{"formula": "Bi₂Ag₂S₃Se", "sg": "C2", "case": "lattice parameters set to Ag₂Tl₂S₃Se values", "xc": "r2SCAN", "lowest zone-centre optic mode frequency (negative when imaginary) [1/cm]": -35.57}
{"formula": "MgBa₂S₂I₂", "sg": "I4/mmm", "xc": "TASK", "electron effective mass m* [m_e]": 0.57}
{"formula": "CoNiSe₂", "sg": "R3̄m", "xc": "HSE06", "density of states N(E) averaged over approximately E_F ± 0.2 eV [states/eV per atom]": 0.058, "spin polarisation in the vicinity of the Fermi level [%]": -77.95, "highest spin magnetic moment among all atomic sites [μ_B]": 0.916}
{"formula": "Ca₃BaO₄", "sg": "Cmmm", "xc": "PBEsol", "static dielectric constant": 42.7}
{"formula": "YCuBaSe₃", "sg": "P2₁/m", "xc": "HSEsol", "theoretical band gap E_g [eV]": 1.37}
{"formula": "Mg₂SiGe₂", "sg": "Cm", "xc": "BEEF-vdW", "mean atomic volume [A^3/atom]": 21.7}
{"formula": "hexagonal FeInO₃", "sg": "P6₃/mmc", "case": "pressure: 12 GPa", "xc": "HSE06", "remark": "not the ground state; without LO-TO splitting", "ω_max(Γ) [1/cm]": 723}
{"formula": "HfNb5N6", "sg": "P-6m2", "xc": "PBEsol", "density of states N(E) averaged over approximately E_F ± 0.4 eV [states/eV per atom]": 0.240, "VRH shear modulus G [GPa]": 203.2, "Young's modulus E in the Hill approximation [GPa]": 505.6, "elastic stiffness coefficient c11 [GPa]": 605.8, "elastic stiffness coefficient c12 [GPa]": 207.6, "elastic stiffness coefficient c13 [GPa]": 170.2}
{"formula": "Zn₂HgMgTe₄", "sg": "P3m1", "xc": "r2SCAN", "hole effective mass (harmonic mean over directions) [m_e]": 0.233}
{"formula": "MnLiCl₆", "sg": "C2/m", "case": "lattice parameters set to LiTcCl₆ values", "xc": "r²SCAN+rVV10", "magnetization M [μ_B/atom]": 0.25}
{"formula": "Ti₄SiGe₃Te₄", "sg": "I4̄2m", "xc": "PBEsol", "mean atomic volume [A^3/atom]": 18.8}
{"formula": "Rb4ClBr3", "sg": "Pm-3m", "case": "+2.4% uniaxial strain along [110], other dimensions held", "xc": "BEEF-vdW", "remark": "without LO-TO splitting", "ω_max(Γ) [1/cm]": 93}
{"formula": "Rb2OsO2F4", "sg": "C2/m", "case": "+1.5% shear strain between [010] and [100]", "xc": "HSE06", "theoretical band gap E_g [eV]": 3.18}
{"formula": "CaCs₂S₂", "sg": "Ibam", "xc": "PET-OMAD-S (machine-learned potential)", "VRH shear modulus G [GPa]": 5.70, "Young's modulus E in the Hill approximation [GPa]": 15.57, "ν_H": 0.367, "longitudinal wave speed c_L in a polycrystal [km/s]": 2.838, "isotropic aggregate V_S [km/s]": 1.300, "Debye temperature Θ_D from the average sound velocity [K]": 131.5}
{"formula": "Cd₂Co₂Ge", "sg": "P3̄m1", "xc": "SevenNet-0 (machine-learned potential)", "mean atomic volume [A^3/atom]": 16.4}
{"formula": "AlBN₂", "sg": "P4̄m2", "xc": "PBEsol", "lowest zone-centre optic mode frequency (negative when imaginary) [1/cm]": 230.7, "average lattice thermal conductivity at 300 K [W/m-K]": 129.5, "lattice thermal conductivity perpendicular to the c axis at 300 K [W/m-K]": 150.1, "c-axis lattice thermal conductivity at 300 K [W/m-K]": 88.35, "average lattice thermal conductivity of the isotopically pure crystal at 300 K [W/m-K]": 132.9}
{"formula": "Sc2AlHg", "sg": "Fm-3m", "xc": "LDA", "bulk modulus B [GPa]": 91}
{"formula": "BeHg3S4", "sg": "P-43m", "xc": "PET-OMAD-S (machine-learned potential)", "isotropic aggregate V_S [km/s]": 1.762, "Debye temperature Θ_D from the average sound velocity [K]": 210.9}
{"formula": "Al₄Ga₃InEu₂Ba₂", "sg": "I4mm", "xc": "r2SCAN", "lowest zone-centre optic mode frequency (negative when imaginary) [1/cm]": 58.10}
{"formula": "RbBrF2", "sg": "R-3m", "case": "-2.25% biaxial strain in the (0001) plane, other dimensions held", "xc": "PBEsol", "energy relative to the unstrained structure [meV per atom]": 2.963, "⟨σ_∥⟩ (tension positive) [GPa]": -0.832}
{"formula": "AlYN₂", "sg": "P3m1", "xc": "GW (G0W0 from PBE)", "theoretical minimum direct energy gap [eV]": 3.400}
{"formula": "NbCa₅O₆", "sg": "C2/m", "xc": "HSE06", "ΔH_f [eV per atom]": -2.62}
{"formula": "Sc₄SiO₈", "sg": "C2/m", "xc": "PBEsol", "electron effective mass m* [m_e]": 2.34}
{"formula": "Cu₂SiS₃", "sg": "Cmc2₁", "case": "+0.75% isotropic strain within the (010) plane", "xc": "PBEsol", "remark": "without LO-TO splitting", "ω_max(Γ) [1/cm]": 537}